Computed values

| formula | system | method | remark | Bader atomic charge q(O) in the electronic ground state [e] | net Bader charge of the core-ionized oxygen atom, core-hole charge included [e] |
|---|---|---|---|---|---|
| am-HfO2 with a surface OH concentration of 6.7 per nm² | surface O atom (bonded to 2 Hf, and to Hf of the adsorbate; 1.5 Å below the adsorbate-free surface's top heavy atom) beside the adsorbed product of the step O-H* + O-Hf(C5H5)(NMe2)2* → (O)2Hf(C5H5)(NMe2)* + HNMe2 (earlier: HfCp(NMe2)3 binds at O-H and loses NMe2 as HNMe2), areal coverage of 0.84 per square nanometer | r2SCAN on r2SCAN+rVV10 geometries | one small patch, and a learned potential made the glass; the product may have lower forms | -1.31 | -0.79 |